Calculated properties

| Crystal | Case | Functional | Remark | Result |
|---|---|---|---|---|
| Al(111) with a terrace F coverage of 3.6 nm⁻² | etch step *AlF + *F → AlF2(g) (the Al is an adatom, and takes F from the terrace), 1.10 nm² surface cell | r2SCAN+rVV10 | not checked against measurements; a lower path may exist; the saddle may be that of another motion | E_a 0.18 eV; backward barrier from the adsorbed product state 0.69 eV |
| fluorinated wurtzite ZnO(10-10), with 11.9 F per nm² | ligand transfer F* + SnCl4 → Cl* + SnFCl3, which hands Cl to a top Zn atom (originally bonded to 4 F and 1 O), 1.34 nm² cell | r2SCAN+rVV10 | this method missed its lab check on barriers; a higher saddle may lie on the way; much of the barrier may be the way back from a partly reacted state; the surface is metastable, as it has a lower form | activation energy from the adsorbed state 0.59 eV; E_TS − E_separated reactants -0.51 eV; backward barrier from the adsorbed product state 0.85 eV; overall activation energy with desorption included, taken as the largest climb from any state to a later one 1.10 eV |
| a-SiO2 with 4.1 OH/nm² | etch step (*O)2Si(OH)2 + HF(g) → (*O)2SiF(OH) + H2O(g) (HF replacing OH), four-coordinate silicon site, initial bond distances to oxygen 1.60, 1.63, 1.64 and 1.64 Å, 1.45 nm² cell | rev-vdW-DF2//r2SCAN+rVV10 | r2SCAN+rVV10 missed its lab check on barriers; one patch of a glass that a learned potential made; one site of one small amorphous model; the surface is metastable, as it has a lower form | activation energy from the adsorbed state 0.81 eV; E_TS − E_separated reactants 0.25 eV; backward barrier from the adsorbed product state 0.48 eV |
| Si0.5Ge0.5(100)-(2×1) slab whose dimer atoms each carry one H | reaction Si-H* + Hf(NMe2)4 → Si-Hf(NMe2)3* + HNMe2 (ligand exchange on a hydrogen-ended surface), 1.22 nm² surface cell | rev-vdW-DF2//r2SCAN+rVV10 | not checked against measurements; a lower path may exist; one random arrangement of the alloy | activation energy from the adsorbed state 0.49 eV; E_TS − E(separated reactants) -0.13 eV; backward barrier from the adsorbed products 0.24 eV; overall reaction barrier, maximum energy rise from any state to a subsequent state, including product desorption 0.49 eV |